Simulation summary

optB88-vdW//rev-vdW-DF2 gives CHCHNH2 adsorbed on Al/Ni-terminated NiAl(110) (remark: the same calculation in rev-vdW-DF2 missed its lab check) a reaction energy to form it from the gases CH4, NH3 and H2 of 2.28 eV.

HISS predicts that an O vacancy in amorphous In-Ga-Zn oxide (In:Ga:Zn = 1:3:6) (154-atom sample no. 5) (remark: a learned potential made the glass; not checked against measurements) has an effective long-range hopping barrier with the deepest site as energy zero, charge +2 of 1.84 eV.

ωB97M-V//ωB97X-D3(BJ) predicts that the gas-phase dissociation CuCp2⁻ (rearranged) → CuCp⁻ + Cp (remark: not checked against measurements; the double hybrid and the other functionals disagree; a structure keeps a stray imaginary mode) has a D(0 K) of 3.33 eV.

PBEsol on HSE06 geometries predicts that a vacancy of O next to a vacancy of Si in α-quartz SiO2 (P3221) (charge +1, spin 1/2, about C1 symmetry, nucleus: Si with 4 O at 1.57 to 1.90 Å, 1.9 Å from the atom with the most spin) (remark: this charge is never the stable one) has a ∫(ρ↑ − ρ↓) dV over the atom's Voronoi cell of -0.002 electrons.

r2SCAN+rVV10//rev-vdW-DF2 gives H atom adsorbed on Ru(0001) at an O precoverage of 3.9 nm⁻² (surface cell area 1.02 nm²) (remark: the same calculation in rev-vdW-DF2 missed its lab check on clean surfaces) a formation energy referenced to gas-phase H2 of -0.44 eV and a shift in adsorption energy vs. the clean surface (positive if weaker) of 0.29 eV.

PBE0-D3(BJ) predicts that the gas-phase reaction InH2F → InH2 + F has a d(In-F) to the leaving ligand in the reactant of 1.962 angstrom, a sum of Wiberg-Mayer bond orders to the leaving ligand of 0.62, a compliance-based force constant of the bond that breaks of 310 N/m, a QTAIM charge of the leaving ligand in the reactant of -0.75 e and an electronic dissociation energy to frozen fragments of 503 kJ/mol.

PBEsol ΔSCF on r2SCAN+rVV10 geometries gives a Br atom (bonded to 2 Ir of the surface; accepting an H bond from O) of reacted HBr (split into Br (on Ir) and H (on O)) on O-covered Ir(111) (0.25 ML, fcc sites, 2×2) (at a coverage of 0.98/nm²) (remark: other products may be lower) a Br 3d5/2 binding energy (referenced to the Fermi level, calibrated to one measured line) of 68.84 eV.

RPBE//r2SCAN+rVV10 gives the etch step (*Ge)2(*GeH)SiH + HCl(g) → (*Ge)2SiHCl + *GeH2 (HCl breaking the Si-Ge dimer bond) on 2×1-reconstructed Si0.5Ge0.5(100) surface, one H per dimer atom (initial Si site coordination: 1 H at 1.49 Å + 3 Ge at 2.38/2.39/2.44 Å, A_cell = 1.22 nm²) (remark: r2SCAN+rVV10 missed its lab check on barriers; one random arrangement of the alloy) a reaction barrier with respect to the adsorbed reactant of 1.48 eV, a TS energy relative to separated reactants of 1.56 eV, a reverse activation barrier, Ea,rev of 1.90 eV and an effective barrier, defined as the largest rise from any state to a later state of 1.56 eV.

r2SCAN meta-GGA predicts that an O atom (bonded to 1 In and 2 Ga; 3.11 Å from the defect) at an O vacancy (charge 0; the missing O was bonded to 1 In and 2 Ga; nearest metals Ga at 1.3 Å, Ga at 1.7 Å, In at 2.5 Å, Ga at 3.1 Å and Ga at 3.4 Å) in In-Ga-Zn oxide (amorphous, 1:4:1 metal atomic ratio) (remark: not checked against measurements; a learned potential made the glass; with the core hole its sign may differ) has an initial-state oxygen 1s core-electron binding energy minus its mean value in the film without defects of -0.34 eV and an initial-state O 1s core-level binding energy shift relative to the same atom in the defect-free structure of -0.06 eV.

DFT (PBEsol) gives O_N in an amorphous-HfO2 stack with TaN(001) electrodes on both sides (in the interfacial atomic layer of the electrode at interface 1, 1 Hf and 5 Ta nearest neighbours, areal density 8.0×10¹³ cm⁻²) (remark: one site in one model) a net Bader charge of the O atom of -1.37 e.

a collision-limit estimate on CCSD(T)//PBE0-D3(BJ) with Lindemann falloff predicts that the gas-phase reaction C2H4 → CH2CH + H (remark: not checked against measurements) has a log10 of the upper-bound rate coefficient in s⁻¹ (300 °C, 100 Pa N2 buffer gas) of -26.7.

r2SCAN meta-GGA gives an O atom (bonded to 1 In, 1 Ga and 2 Zn; 2.39 Å from the defect) at interstitial H (charge -1; as H on metal; nearest metals Ga at 1.6 Å, Ga at 2.2 Å, In at 2.2 Å, Ga at 2.8 Å and Zn at 3.0 Å) in amorphous InGaZnO4 quenched at 270 K/ps (remark: such values missed their lab check; a learned potential made the glass; usually not the lowest form at this charge) a ¹⁷O quadrupole coupling constant (C_Q) of -2.32 MHz and a η (EFG) of 0.51.

HSE06-D3//r2SCAN+rVV10 predicts that atomic F adsorbed on hydroxylated α-Al2O3(0001), with 15.3 bridging OH per nm² (surface coverage 0.73 /nm²) (remark: not checked against measurements; at best metastable, as a reacted form is lower in r2SCAN+rVV10) has an adsorption energy (negative if bound) of -1.02 eV and an adsorption energy relative to ½ F2 of -0.25 eV.

ωB97M-V/SMD//B3LYP-D4 with 12 explicit outer waters and a learned potential's vibrations predicts that the aqueous conversion of [Ca(HPO4)(H2O)7] (square antiprismatic, singlet, ligand bound by 1 phosphoryl O, protonated at phosphoryl O) to [Ca(HPO4)(H2O)6] (capped octahedral, singlet, ligand bound by 1 phosphoryl O, protonated at phosphoryl O) (balanced by liquid water; ligand, in any protonation state: phosphate) (remark: not checked against measurements; unsure by about 10 kJ/mol) has a ΔG⦵ at 25 °C of 26.0 kJ/mol.

dielectric-dependent range-separated hybrid r2SCAN predicts that In on Mo's site in free-standing monolayer 2H-MoSe2 (remark: such values missed their lab check) has a donor level (+/0) above Ev of 0.29 eV, a donor level (+/0) below Ec of 2.15 eV, an ε(+1/0) − E_vac of -5.70 eV, an acceptor level (0/−) above Ev of 1.47 eV, an acceptor level (0/−) below Ec of 0.97 eV and an ε(0/-1) − E_vac of -4.52 eV.

r2SCAN+rVV10 predicts that rutile-phase TiO2 containing 1 Y in place of Ti and 1 F in place of O per 8 formula units (lowest-energy configuration found, relaxed to zero stress, space group Cm) (remark: not checked against measurements) has a ⟨Ti–X⟩ bond length of 1.934 angstrom, a minimum first-shell bond length R_min of Ti of 1.822 angstrom, an effective coordination number of Ti of 5.4, a largest deviation of Ti from its ideal lattice site of 0.27 angstrom, a ⟨Y–X⟩ bond length of 2.202 angstrom and a minimum first-shell bond length R_min of Y of 2.166 angstrom.

transition-state theory on r2SCAN+rVV10 predicts that the reaction Hf(OtBu)4 → C16H35HfO4* + H* (by C-H scission; Hf(OtBu)4 = tetrakis(tert-butoxo)hafnium) at a full inhibitor layer of butanal (bound by butanal → C4H7O* + ½ H2; 4.0 per nm²) on bare W(110) slab (lateral cell area 1.48 nm², under 10 Pa of gas) (remark: not checked against measurements; assumes that the H is carried off; with estimated vibrations) has a log10 of the net turnover frequency in s⁻¹ at 150 °C, neglecting competing reactions of -26.2, a log10 of the net turnover frequency in s⁻¹ at 250 °C, neglecting competing reactions of -22.6 and a log10 of the net turnover frequency in s⁻¹ at 350 °C, neglecting competing reactions of -20.1.

DFT (PBEsol) predicts that the band of the symmetric Si-H stretch of SiH3 bonded to Si (one mode per cell) at the reacting site after the step Si2H6(g) → Si2H5* + H* (at the two atoms of one dimer (bare Si and bare Si)) on Si (001) (2×1 phase, H-capped elsewhere) (cell area 2.4 nm²) (remark: not checked against measurements; the product may have lower forms; rough, from few k-points) has an IR intensity per cell summed over both in-plane directions of 58 km/mol.

r2SCAN with semicore states gives an In atom (bonded to 6 O at 2.07 to 2.50 Å) in In-Ga-Zn oxide (amorphous, 4:1:1 metal atomic ratio) (quenched, defect-free, sample ID 2) (remark: such values missed their lab check, which had only other elements; a learned potential made the glass) a ¹¹⁵In NQCC (C_Q) of 196 MHz.

PBEsol + Landauer transport gives the TiN(111)/Cu(111) contact (Ti-terminated rock-salt TiN, fcc Cu) (written bottom/top, 9:13 surface unit cells matched, mismatch strain up to 0.8%, each crystal twisted by 14° from the previous one (close-packed rows)) (remark: the same calculation in r2SCAN missed its lab check on sharp joins of pure metals; an idealized interface) a resistance-area product of 1.51 fΩ m², an average electron backscattering probability at the interface for incidence from the lower TiN of 67.6 %, a mean probability of electron backscattering into the upper Cu for incidence from that side of 61.6 % and a Landauer conductance divided by cross-sectional area of 0.4281 ×10¹⁵ S/m².

r2SCAN+rVV10 on rev-vdW-DF2 geometries gives one tantalum atom on an unsupported 1H-NbS2 monolayer with a pair of sulfur vacancies stacked directly above one another in the two faces (remark: not checked against measurements; a trap on the path costs more to leave; noisy, as this method makes the sheet falsely magnetic) a penetration barrier through the sheet from the landing site of 1.47 eV.

r2SCAN+rVV10 predicts that substitutional Gd_Hf defect at the (010) 180° domain wall of Pca2_1 HfO2 (DW type: tetragonal pattern conserved with no polar-layer offset, charge: -1, defect position in nonpolar parent cell: (0, 0, 0), DW area per defect: 53 Å²) has a shortest bond length of Gd at its most favorable position at the domain wall of 2.17 angstrom, an AIM charge of Gd (Bader partitioning) at its optimal site at the domain wall of 2.21 e, a shortest Gd bond length in the preferred domain of 2.18 angstrom and a Bader charge of Gd in its preferred domain of 2.20 e.

ωB97M-V//ωB97X-D3(BJ) predicts that the gas-phase dissociation SeHEt → SeH + C2H5 (remark: not checked against measurements) has a bond dissociation energy at 0 K of 2.58 eV.

HSE06 hybrid DFT predicts that Co on Hf's site in monoclinic HfO2 (P21/c) (charge -2, spin 3/2, about C1 symmetry, nucleus: O with 3 Hf at 2.10 to 2.19 Å and 1 Co at 2.22 Å, 2.22 Å from the atom with the most spin) has a spin-up minus spin-down p occupation in the atom's PAW sphere of 0.018 electrons.

a collision-limit estimate on r2SCAN-D4//PBE0-D3(BJ) gives the gas-phase reaction MoCl3(NH2)2 → MoCl2(NH2)2 + Cl (remark: not checked against measurements) a log10 of the upper-bound first-order rate constant (s⁻¹) in the high-pressure limit at 200 °C of -15.7, a log10 of the upper-bound first-order rate constant (s⁻¹) in the high-pressure limit at 300 °C of -9.9 and a log10 of the upper-bound first-order rate constant (s⁻¹) in the high-pressure limit at 400 °C of -5.7.

BEEF-vdW on rescaled rev-vdW-DF2 geometries predicts that the As_Ru defect 4.3 Å beneath the Al-terminated (100) surface of RuAl (remark: the same calculation in rev-vdW-DF2 missed its lab check on pure metals) has a substitutional impurity formation energy (μ_As set by gaseous AsH3 minus 3/2 H2, μ_Ru by bulk solid Ru) of 0.58 eV.

r2SCAN + defect scattering theory predicts that the point defect V_Mo in Al1 Mo3 (Pm-3n) (remark: not checked against measurements) has a dilute-limit defect resistivity per at.% of 52.2 μΩ cm per at.%.

r2SCAN+rVV10 predicts that hafnium-doped, cation-deficient AlN, hexagonal BN-like polymorph with planarity enforced, 6.25% dopant and 2.08% compensating vacancies on cation sites (zero external stress, random alloy modelled by one Al44Hf3N48 SQS) (remark: not checked against measurements) has an a of 3.316 angstrom and a lattice parameter c of 4.205 angstrom.

RPBE//rev-vdW-DF2 gives an adlayer of acac on Mo(110) (1.12 nm² cell, acac: acetylacetonate) (remark: not checked against measurements) a ΔEf per adsorbate at θ = 0.9 nm⁻² (ref. CH4(g), H2O(g), H2(g)) of 4.81 eV, a ΔEf per adsorbate at θ = 1.8 nm⁻² (ref. CH4(g), H2O(g), H2(g)) of 4.77 eV, a ΔEf per adsorbate at θ = 2.7 nm⁻² (ref. CH4(g), H2O(g), H2(g)) of 5.33 eV and a ΔEf per adsorbate at θ = 3.6 nm⁻² (ref. CH4(g), H2O(g), H2(g)) of 5.89 eV.

PBEsol on HSE06 geometries predicts that the model's 19 Al atoms bonded to four N in the Al0.25Ga0.75N in a stack of Si3N4 on the polar faces of Al0.25Ga0.75N (remark: atoms' shifts narrowly missed their lab check; one small model of the interface; the frozen core made Al's shifts 12% off in test molecules) has a mean Al 2p chemical shift (initial state) from the average binding energy in the bulk-like Al0.25Ga0.75N region of 0.02 eV, a minimum Al 2p binding-energy shift in the initial-state approximation, referenced to the mean line inside the Al0.25Ga0.75N of -0.28 eV and an Al 2p core-level BE shift (initial state, highest value, relative to the mean inside the Al0.25Ga0.75N) of 0.57 eV.

HSE06 on r2SCAN geometries gives the coherent twin boundary on (111) in ZnTe (zinc telluride) (F-43m) (rotation twin, stretched equally by 2% along both in-plane directions) (remark: not checked against measurements) a planar fault energy of 11.5 mJ/m².

r2SCAN-D4//ωB97X-D3(BJ) predicts that the gas-phase ion-pair formation e⁻ + BBr2 → BBr⁺ + Br⁻ + e⁻ (remark: not checked against measurements) has a thermochemical reaction threshold ΔE(0 K) of 9.21 eV.